Calculated properties

Q: What does PBEsol+DMFT give for a nanosheet of trigonal Mn2NiO8 (P-3) (N = 3 layers)?
A: The largest long-lived d-shell local moment in the paramagnetic state is 1.549 μB and the maximum equal-time d-shell moment is 1.767 μB.

Task: estimate the PBEsol+DMFT result for the (111) surface of Rb2NbCl6 (Fm-3m) (17.2 Å film).
Answer: largest long-lived d-shell local moment in the paramagnetic state 0.923 μB and maximum equal-time d-shell moment 1.592 μB

Task: estimate the PBEsol+DMFT result for BaLaNi2As2 (P-3m1).
Answer: largest long-lived d-shell local moment in the paramagnetic state 0.103 μB and maximum equal-time d-shell moment 0.968 μB

Q: What does PBEsol+DMFT give for the (0001) surface plane of rhombohedral Cr3C2 (R-3c) (4.5-Å-thick slab)?
A: The largest long-lived d-shell local moment in the paramagnetic state is 0.539 μB, the maximum equal-time d-shell moment is 1.986 μB and the effective mass enhancement is 1.533.

Q: What does PBEsol+DMFT give for a thin film exposing the (100) face of Ta4WC5 (film thickness ~14 Å, {211}-oriented with respect to the parent cubic axes, V in place of the outermost Ta)?
A: The largest long-lived d-shell local moment in the paramagnetic state is 0.630 μB, the maximum equal-time d-shell moment is 1.879 μB and the effective mass enhancement is 1.328.

Task: estimate the PBEsol+DMFT result for a nanosheet of monoclinic TaMoReS6 (Cm) (1-layer-thick film).
Answer: largest long-lived d-shell local moment in the paramagnetic state 0.053 μB and maximum equal-time d-shell moment 1.709 μB

Q: What does PBEsol+DMFT give for a neutral v_Ru center (site 2 of 2) in orthorhombic Ru3CoRh2Al6 (Cmmm) (36-atom simulation cell)?
A: The largest long-lived d-shell local moment in the paramagnetic state is 0.226 μB and the maximum equal-time d-shell moment is 1.381 μB.

Q: What does PBEsol+DMFT give for WTi2IrO8 (Cmm2)?
A: The largest long-lived d-shell local moment in the paramagnetic state is 0.083 μB and the maximum equal-time d-shell moment is 1.188 μB.

Q: What does PBEsol+DMFT give for the (010) surface plane of orthorhombic Ti4Fe2As3 (Amm2) (5.5-Å-thick slab)?
A: The largest long-lived d-shell local moment in the paramagnetic state is 2.171 μB and the maximum equal-time d-shell moment is 2.505 μB.

Task: estimate the PBEsol+DMFT result for Ge substituting for Sn in Y6NiSn2 (P-62m) (1 in 6).
Answer: largest long-lived d-shell local moment in the paramagnetic state 0.058 μB and maximum equal-time d-shell moment 1.040 μB

Q: What does PBEsol+DMFT give for the (010) surface plane of orthorhombic YRuSi (Pnma) (4.3-Å-thick slab)?
A: The largest long-lived d-shell local moment in the paramagnetic state is 0.036 μB, the maximum equal-time d-shell moment is 1.431 μB and the effective mass enhancement is 1.054.

Q: What does PBEsol+DMFT give for an As_Si center in cubic Mn2IrSi (F-43m) (on 1 of 8 sublattice sites)?
A: The largest long-lived d-shell local moment in the paramagnetic state is 3.083 μB and the maximum equal-time d-shell moment is 3.329 μB.